DFT results

[BEEF-vdW on rescaled rev-vdW-DF2 geometries] Pd_Ru defect 1.3 Å beneath the Al-terminated (100) surface of RuAl (remark: the same calculation in rev-vdW-DF2 missed its lab check on pure metals): ΔE_sub (Pd from Pd(s), Ru to Ru(s)) = -0.38 eV, ΔE_seg (this site minus the equivalent site at 4.3 Å depth) = 0.45 eV
[RPBE on rescaled rev-vdW-DF2 geometries] substitutional C atom in the top layer of Ru(0001), C does not stay on-site when relaxed (remark: the same calculation in rev-vdW-DF2 missed its lab check on pure metals; metastable, as the impurity lies lower away from the site): ΔE_f(C_Ru) vs. CH4(g) − 2 H2(g) and solid Ru = 3.34 eV, ΔE_seg (this site minus the equivalent site at 4.2 Å depth) = -1.30 eV
[BEEF-vdW on rescaled rev-vdW-DF2 geometries] O in place of one Rh atom 1.2 Å below the Rh(110) surface, O relaxes off the site (remark: the same calculation in rev-vdW-DF2 missed its lab check on pure metals; metastable, as the impurity lies lower away from the site): energy to replace one rhodium atom with oxygen, using gaseous H2O minus H2 as the source and solid rhodium as the sink = 1.73 eV, ΔE_seg (this site minus the equivalent site at 5.2 Å depth) = -1.75 eV
[RPBE on rescaled rev-vdW-DF2 geometries] substitutional Br at a top-layer Si site of the Si-terminated Mo3Si(110) surface, Br does not stay on-site when relaxed (remark: the same calculation in rev-vdW-DF2 missed its lab check on pure metals): Br_Si defect formation energy with chemical potentials fixed by gas-phase HBr minus ½ H2 for Br and the elemental solid for Si = 0.66 eV, ΔE_seg (this site minus the equivalent site at 3.2 Å depth) = -5.14 eV
[rev-vdW-DF2] Cl in place of one Al atom 4.9 Å below the Al/Sc-terminated Al3Sc(111) surface (remark: this method missed its lab check on pure metals): Cl_Al defect formation energy with chemical potentials fixed by gas-phase HCl minus ½ H2 for Cl and the elemental solid for Al = 1.45 eV
[rev-vdW-DF2] single Sn_Si defect 2.7 Å beneath the Si-terminated IrSi(011) surface, axis convention b < a < c (remark: this method missed its lab check on pure metals): Sn-for-Si substitution energy vs. α-Sn(s) and Si(s) = 1.43 eV
[rev-vdW-DF2] C_Nb defect 3.3 Å beneath the Si-terminated (10-12) surface of NbSi2, C does not stay on-site when relaxed (remark: this method missed its lab check on pure metals; a host atom moved far off its site): ΔE_f(C_Nb) vs. CH4(g) − 2 H2(g) and solid Nb = 5.54 eV, ΔE_seg (this site minus the equivalent site at 4.1 Å depth) = -1.26 eV
[RPBE on rescaled rev-vdW-DF2 geometries] substitutional W atom in the top layer of Cu(110) (remark: the same calculation in rev-vdW-DF2 missed its lab check on pure metals; magnetic, but relaxed without spin): ΔE_sub (W from W(s), Cu to Cu(s)) = 3.49 eV, ΔE_seg (this site minus the equivalent site at 3.7 Å depth) = 1.41 eV
[RPBE on rescaled rev-vdW-DF2 geometries] Al_Mo in Mo(110) (site depth 4.4 Å) (remark: the same calculation in rev-vdW-DF2 missed its lab check on pure metals): ΔE_sub (Al from Al(s), Mo to Mo(s)) = -0.57 eV
[RPBE on rescaled rev-vdW-DF2 geometries] single Ta_Si defect 3.0 Å beneath the Si-terminated NiSi2(111) surface (remark: the same calculation in rev-vdW-DF2 missed its lab check on pure metals): ΔE_sub (Ta from Ta(s), Si to Si(s)) = 0.51 eV, ΔE_seg (this site minus the equivalent site at 4.6 Å depth) = -0.23 eV
[PBEsol on r2SCAN geometries] Ru_Zr in a-Ru50Zr50, arithmetic mean over sites (remark: not checked against measurements; a learned potential made the glass; only 1 site gave a value): substitution energy relative to bulk Ru and bulk Zr = 1.91 eV
[rev-vdW-DF2] single O-for-Ni substitution (site depth 0.7 Å) in Ni-terminated δ-Ni2Si(100), oxygen atom shifts off its nominal site on relaxing, crystal axes b < a < c (remark: this method missed its lab check on pure metals; the clean slab may be magnetic): substitutional incorporation energy of O from H2O gas, with H2 released and the displaced Ni placed in ferromagnetic solid Ni = 0.64 eV
[BEEF-vdW on rescaled rev-vdW-DF2 geometries] As in place of one Si atom in the top plane of the Si/Ti-terminated C54-TiSi2(131) surface, a < b < c setting (remark: the same calculation in rev-vdW-DF2 missed its lab check on pure metals): E_form(As_Si) with respect to AsH3(g) − 3/2 H2(g) and solid Si = -1.48 eV, ΔE_seg (this site minus the equivalent site at 4.6 Å depth) = -0.84 eV
[RPBE on rescaled rev-vdW-DF2 geometries] Ta_W in W(110) (site depth 4.4 Å) (remark: the same calculation in rev-vdW-DF2 missed its lab check on pure metals): ΔE_sub (Ta from Ta(s), W to W(s)) = -0.48 eV
[RPBE on rescaled rev-vdW-DF2 geometries] substitutional Ru on one Si site 2.5 Å below the Si-terminated (112) surface of tetragonal MoSi2 (remark: the same calculation in rev-vdW-DF2 missed its lab check on pure metals): ΔE_sub (Ru from Ru(s), Si to Si(s)) = 1.97 eV, ΔE_seg (this site minus the equivalent site at 4.4 Å depth) = -0.45 eV
[r2SCAN+rVV10 on rescaled rev-vdW-DF2 geometries] B in place of one Si atom in the top plane of the Si-terminated tetragonal WSi2(112) surface, B relaxes off the site (remark: the same calculation in rev-vdW-DF2 missed its lab check on pure metals): E_form(B_Si) with respect to BH3(g) − 3/2 H2(g) and solid Si = -0.46 eV, ΔE_seg (this site minus the equivalent site at 4.4 Å depth) = -1.18 eV
[r2SCAN+rVV10 on rescaled rev-vdW-DF2 geometries] Ni/Si-terminated NiSi(111) with one Ni atom 0.5 Å below the surface replaced by B, boron atom shifts off its nominal site on relaxing, crystal axes b < a < c (remark: the same calculation in rev-vdW-DF2 missed its lab check on pure metals): energy to replace one nickel atom with boron, referred to gaseous BH3 less 3/2 H2 and to ferromagnetic solid nickel = 0.83 eV, ΔE_seg (this site minus the equivalent site at 4.0 Å depth) = -0.80 eV
[r2SCAN+rVV10 on rescaled rev-vdW-DF2 geometries] one F atom filling a single Rh vacancy 4.3 Å beneath the Al/Rh-terminated (110) facet of RhAl (remark: the same calculation in rev-vdW-DF2 missed its lab check on pure metals): F_Rh defect formation energy with chemical potentials fixed by gas-phase HF minus ½ H2 for F and the elemental solid for Rh = 3.36 eV
[RPBE on rescaled rev-vdW-DF2 geometries] one Hf atom filling a single Co vacancy 4.1 Å beneath the Al/Co-terminated (110) facet of CoAl (remark: the same calculation in rev-vdW-DF2 missed its lab check on pure metals): substitution energy of Hf for Co relative to solid Hf and ferromagnetic bulk Co = 2.44 eV
[r2SCAN+rVV10 on rescaled rev-vdW-DF2 geometries] substitutional N atom in the top layer of Ta(110), N does not stay on-site when relaxed (remark: the same calculation in rev-vdW-DF2 missed its lab check on pure metals): E_form(N_Ta) with respect to NH3(g) − 3/2 H2(g) and solid Ta = -0.71 eV, ΔE_seg (this site minus the equivalent site at 4.6 Å depth) = -1.43 eV
[BEEF-vdW on rescaled rev-vdW-DF2 geometries] substitutional Sb at a top-layer Al site of the Al-terminated θ-CuAl2(001) surface (remark: the same calculation in rev-vdW-DF2 missed its lab check on pure metals): E_form(Sb_Al) with respect to SbH3(g) − 3/2 H2(g) and solid Al = -1.69 eV, ΔE_seg (this site minus the equivalent site at 4.7 Å depth) = -1.31 eV
[rev-vdW-DF2] single In_Al defect 1.1 Å beneath the Al-terminated Al3Ti(110) surface (remark: this method missed its lab check on pure metals): E_form(In_Al) with respect to InH3(g) − 3/2 H2(g) and solid Al = -1.63 eV
[BEEF-vdW on rescaled rev-vdW-DF2 geometries] substitutional Hf at a top-layer Si site of the Si-terminated PtSi(011) surface, axis convention b < a < c (remark: the same calculation in rev-vdW-DF2 missed its lab check on pure metals): ΔE_sub (Hf from Hf(s), Si to Si(s)) = 0.39 eV, ΔE_seg (this site minus the equivalent site at 5.1 Å depth) = 0.17 eV
[r2SCAN+rVV10 on rescaled rev-vdW-DF2 geometries] C in place of one Co atom 3.8 Å below the Co/Si-terminated CoSi2(110) surface (remark: the same calculation in rev-vdW-DF2 missed its lab check on pure metals): substitution energy E_sub with μ_C = E(CH4) − 2 E(H2) in the gas phase and μ_Co from FM bulk Co = 4.27 eV
[RPBE on rescaled rev-vdW-DF2 geometries] N_Co defect at a site 4.0 Å under the (0001) surface of ferromagnetically ordered Co, N does not stay on-site when relaxed (remark: the same calculation in rev-vdW-DF2 missed its lab check on pure metals): energy to replace one cobalt atom with nitrogen, referred to gaseous NH3 less 3/2 H2 and to ferromagnetic solid cobalt = 3.06 eV
[BEEF-vdW on rescaled rev-vdW-DF2 geometries] W in place of one Ti atom 0.2 Å below the TiN(100) surface (remark: the same calculation in rev-vdW-DF2 missed its lab check on pure metals): ΔE_sub (W from W(s), Ti to Ti(s)) = 3.33 eV, ΔE_seg (this site minus the equivalent site at 4.2 Å depth) = -0.24 eV
[r2SCAN] Ag_W in a-WN, arithmetic mean over sites (remark: not checked against measurements; a learned potential made the glass): substitution energy relative to bulk Ag and bulk W = 2.20 eV
[r2SCAN+rVV10 on rescaled rev-vdW-DF2 geometries] F in place of one Si atom 4.4 Å below the Co/Si-terminated CoSi(100) surface (remark: the same calculation in rev-vdW-DF2 missed its lab check on pure metals; the slab may have a lower magnetic state; the clean slab may be magnetic): F_Si defect formation energy with chemical potentials fixed by gas-phase HF minus ½ H2 for F and the elemental solid for Si = 4.67 eV
[rev-vdW-DF2] Ti_Ir in the first atomic plane of stepped Ir(211) (remark: this method missed its lab check on pure metals): ΔE_sub (Ti from Ti(s), Ir to Ir(s)) = -2.52 eV, ΔE_seg (this site minus the equivalent site at 4.6 Å depth) = -0.01 eV
[RPBE on r2SCAN geometries] Mo on W's site in amorphous W39Si23N38, mean over sites (remark: not checked against measurements; a learned potential made the glass): substitution energy relative to bulk Mo and bulk W = -0.36 eV
[r2SCAN+rVV10 on rescaled rev-vdW-DF2 geometries] substitutional Ti atom in the top layer of Pd(111) (remark: the same calculation in rev-vdW-DF2 missed its lab check on pure metals): ΔE_sub (Ti from Ti(s), Pd to Pd(s)) = -2.90 eV, ΔE_seg (this site minus the equivalent site at 4.5 Å depth) = 0.61 eV
[rev-vdW-DF2] MnP-type RhSi(011) slab with one Pt-for-Si substitution 4.2 Å from its Si-terminated surface, axis convention b < a < c (remark: this method missed its lab check on pure metals): ΔE_sub (Pt from Pt(s), Si to Si(s)) = 3.02 eV